DFT results

Within optB88-vdW//r²SCAN+rVV10, an inhibitor layer of chlorotrimethylsilane (bound by SiMe3Cl + H* → SiC3H9* + HCl) on a-Si$_3$N$_4$ surface bearing 4.3 NH$_2$ groups and 4.3 NH groups per nm² (lateral cell area: 1.16 nm²) (remark: r2SCAN+rVV10 missed its lab check on layers' densities and losses; one patch of a glass that a learned potential made; the slab has a lower form; this layer may not form) is found to have a reaction energy per newly adsorbed molecule as the surface density rises from 0 to 0.9 molecules/nm² of 0.01 eV and a reaction energy per newly adsorbed molecule as the surface density rises from 0.9 to 1.7 molecules/nm² of 0.04 eV. An inhibitor layer of trimethoxy(phenyl)silane (bound by SiPh(OMe)3 + H* → SiC8H11O2* + CH4O) on methyl-functionalized amorphous SiO$_2$ (model of SiOCH) with 2.8 Si-CH$_3$/nm² and 1.4 OH/nm² (lateral cell area: 1.45 nm²) was studied in HSE06-D3(BJ)//r²SCAN+rVV10 (remark: r2SCAN+rVV10 missed its lab check on layers' densities and losses; another form might fill its gaps; one patch of a glass that a learned potential made; the slab may have a lower form; this layer may not form), where its reaction energy per newly adsorbed molecule as the surface density rises from 0 to 0.7 molecules/nm² equals -0.92 eV and its reaction energy per newly adsorbed molecule as the surface density rises from 0.7 to 1.4 molecules/nm² equals 0.33 eV.